DFT results

With r²SCAN, we obtain for Al2AuPr (0001) (R-3m, no. 166) (remark: on (0001), C next to Pr, H to Au and Pr) a dissociative chemisorption energy of CH4 with fragments on neighbouring sites at the r²SCAN level of 0.40 eV.

Calculations on Co2Fe5 (11-20) (R-3m, no. 166) with r²SCAN (remark: on (11−20), next to Co and Fe) yield a dissociative chemisorption energy of CH4 with fragments on neighbouring sites at the r²SCAN level of -0.41 eV.

With r²SCAN, we obtain for Cu2SiSeS2 (100) (Imm2, no. 44) (remark: on (100), C next to Si, H to S) a dissociative chemisorption energy of CH4 with fragments on neighbouring sites at the r²SCAN level of -0.12 eV.

With r²SCAN, we obtain for AlPt2Y6 (100) (Immm, no. 71) (remark: on (100), C next to Y, H to Pt and Y) a dissociative chemisorption energy of CH4 with fragments on neighbouring sites at the r²SCAN level of -1.17 eV.

With r²SCAN, we obtain for NbLi7O6 (0001) (R3, no. 146) (remark: on the second side of (0001), C next to Li, H to O) a dissociative chemisorption energy of CH4 with fragments on neighbouring sites at the r²SCAN level of 0.87 eV.

With r²SCAN, we obtain for Cr4AlTe8 (100) (F-43m, no. 216) (remark: on (100), nearest to Cr and Te) a dissociative chemisorption energy of CH4 with fragments on neighbouring sites at the r²SCAN level of 1.99 eV.

Calculations on Al3Mn (001) (Cmcm, no. 63) with r²SCAN (remark: on (001), C next to Al, H to Mn) yield a dissociative chemisorption energy of CH4 with fragments on neighbouring sites at the r²SCAN level of 0.07 eV.

With r²SCAN, we obtain for the (100) surface of PdAsSe (P213) (remark: on (100), C next to Pd, H to Se) a dissociative chemisorption energy of CH4 with fragments on neighbouring sites at the r²SCAN level of 1.70 eV.

With r²SCAN, we obtain for the (10-12) surface of BaAgP (P63/mmc) (remark: on (10−12), C next to Ba, H to P) a dissociative chemisorption energy of CH4 with fragments on neighbouring sites at the r²SCAN level of 0.94 eV.

With r²SCAN, we obtain for the (001) surface of CaZn2AlSi (Imm2) (remark: on the Zn side of (001), C next to Zn, H to Al and Zn) a dissociative chemisorption energy of CH4 with fragments on neighbouring sites at the r²SCAN level of 0.27 eV.

With r²SCAN, we obtain for the (001) surface of YMgRhIn3 (Pmma) (remark: on the Rh side of (001), C next to In and Y, H to Rh) a dissociative chemisorption energy of CH4 with fragments on neighbouring sites at the r²SCAN level of 0.67 eV.

Calculations on Zn2La3 (001) (I4/mmm, no. 139) with r²SCAN (remark: on (001), C next to La, H to La and Zn) yield a dissociative chemisorption energy of CH4 with fragments on neighbouring sites at the r²SCAN level of -0.42 eV.

Calculations on Ga4Co2Tc (01-15) (R-3m, no. 166) with r²SCAN (remark: on (01−15), C next to Co and Tc, H to Co) yield a dissociative chemisorption energy of CH4 with fragments on neighbouring sites at the r²SCAN level of 0.62 eV.

With r²SCAN, we obtain for Ni2Ta (110) (I4/mmm, no. 139) (remark: on (110), C next to Ta, H to Ni and Ta) a dissociative chemisorption energy of CH4 with fragments on neighbouring sites at the r²SCAN level of -0.41 eV.

With r²SCAN, we obtain for fergusonite NbGdO4 (110) (remark: on (110), C next to Gd, H to O) a dissociative chemisorption energy of CH4 with fragments on neighbouring sites at the r²SCAN level of 1.23 eV.

With r²SCAN, we obtain for Al16Pd7Sc6 (111) (Fm-3m, no. 225) (remark: on the ScAl side of (111), C next to Sc, H to Al and Sc) a dissociative chemisorption energy of CH4 with fragments on neighbouring sites at the r²SCAN level of -0.93 eV.

Calculations on the (102) surface of Zn4Te3Se (I-42m) with r²SCAN (remark: on (102), C next to Zn, H to Te) yield a dissociative chemisorption energy of CH4 with fragments on neighbouring sites at the r²SCAN level of 1.73 eV.

With r²SCAN, we obtain for the (131) surface of MgPd4Cu (Cmmm) (remark: on (131), nearest to Pd) a dissociative chemisorption energy of CH4 with fragments on neighbouring sites at the r²SCAN level of 0.37 eV.

With r²SCAN, we obtain for CdCu2GeTe3Se (010) (Cm, no. 8) (remark: on (010), C next to Cd and Cu, H to Cu and Te) a dissociative chemisorption energy of CH4 with fragments on neighbouring sites at the r²SCAN level of 1.16 eV.

Calculations on the (100) surface of Eu2VO4 (I4/mmm) with r²SCAN (remark: on (100), C next to V, H to O) yield a dissociative chemisorption energy of CH4 with fragments on neighbouring sites at the r²SCAN level of 0.44 eV.

Calculations on Ga3Cu7La2 (001) (P2/m, no. 10) with r²SCAN (remark: on the LaGa side of (001), C next to La, H to Cu and La) yield a dissociative chemisorption energy of CH4 with fragments on neighbouring sites at the r²SCAN level of 0.22 eV.

With r²SCAN, we obtain for the (11-20) surface of SmMo6S8 (R-3) (remark: on (11−20), C next to Mo, H to S) a dissociative chemisorption energy of CH4 with fragments on neighbouring sites at the r²SCAN level of 1.01 eV.

With r²SCAN, we obtain for the (100) surface of ZrTe2 (Fd-3m) (remark: on (100), nearest to Te and Zr) a dissociative chemisorption energy of CH4 with fragments on neighbouring sites at the r²SCAN level of 1.32 eV.

With r²SCAN, we obtain for the (100) surface of Sc12Ni5Al (Immm) (remark: on (100), C next to Sc, H to Ni and Sc) a dissociative chemisorption energy of CH4 with fragments on neighbouring sites at the r²SCAN level of -1.48 eV.